Computed values

With r²SCAN, we obtain for a complex of N replacing P and a H interstitial in zinc blende InP (F$\bar{4}$3m, cubic) (remark: at or just beyond a band edge in HSE06) a (0/-) level relative to the valence band maximum of 1.14 eV.